First-principles data

Ba5Sr3Ca2Zn2 in No. 44; HSE06; electronic density of states near the Fermi level (within about 0.4 eV): 1.006 states/eV per atom
Ba3MnSb2O6 in P-3m1, at 6 GPa; PBEsol+SOC; electronic density of states near the Fermi level (within about 0.4 eV): 0.187 states/eV per atom; largest local magnetic moment (spin contribution): 4.082 μ_B; highest atom-resolved orbital moment m_L in absolute value: 0.004 μ_B
SnPt3Se8 in No. 164; HSE06+D3(BJ); electronic density of states near the Fermi level (within about 0.4 eV): 0.072 states/eV per atom
Ta6MoW4Cu in No. 44; r²SCAN; electronic density of states near the Fermi level (within about 0.4 eV): 0.723 states/eV per atom
BaCa2Zn11 in No. 71; r²SCAN+SOC; electronic density of states near the Fermi level (within about 0.4 eV): 0.329 states/eV per atom
SnGePb4 in P-3m1, at 2 GPa; PBEsol; electronic density of states near the Fermi level (within about 0.4 eV): 0.277 states/eV per atom
SrLaCu2Ga12 in No. 139; r²SCAN; electronic density of states near the Fermi level (within about 0.4 eV): 0.242 states/eV per atom
FeCo4Pt6Ni in No. 25; PBEsol; electronic density of states near the Fermi level (within about 0.4 eV): 1.145 states/eV per atom; near-E_F spin polarization: -47.38 %; largest local magnetic moment (spin contribution): 2.943 μ_B
NbPd3Ge2 in No. 194, in the NbNi3Ge2 lattice; SOGGA; electronic density of states near the Fermi level (within about 0.4 eV): 0.573 states/eV per atom
Nb3PdO8 in No. 8, in the Nb3NiO8 lattice; HSE06; electronic density of states near the Fermi level (within about 0.4 eV): 0.208 states/eV per atom
Al3B3N5Sb in No. 8, at a pressure of 2.5 GPa; r²SCAN+D3(BJ) (remark: doubtful: the k-mesh, or the interpolation on it, may be too coarse); electronic density of states near the Fermi level (within about 0.4 eV): 0.145 states/eV per atom
Au8AgSn2 in No. 12, ε_[100] = -1%, uniaxial; r²SCAN; electronic density of states near the Fermi level (within about 0.4 eV): 0.277 states/eV per atom
Zr8Co2N in C2/m, -2.4% uniaxial strain along [010]; vdW-DF (remark: doubtful: the average over energy may be far from the value at the Fermi level itself, and can even change the other way); electronic density of states near the Fermi level (within about 0.4 eV): 0.944 states/eV per atom
Ba3Au2Zn2P4 in P-3m1, -3% biaxial strain in the (0001) plane; optB88-vdW; electronic density of states near the Fermi level (within about 0.4 eV): 0.196 states/eV per atom
Ga8Si3GeO4 in No. 5, -3% equibiaxial strain in (100); PBEsol; electronic density of states near the Fermi level (within about 0.4 eV): 0.081 states/eV per atom; strain energy: 15.32 meV/atom; average in-plane normal stress (+ tensile, − compressive): -4.862 GPa
Ti2Mo8AlNi in No. 2, at a pressure of 3 GPa; HSE06; electronic density of states near the Fermi level (within about 0.4 eV): 0.671 states/eV per atom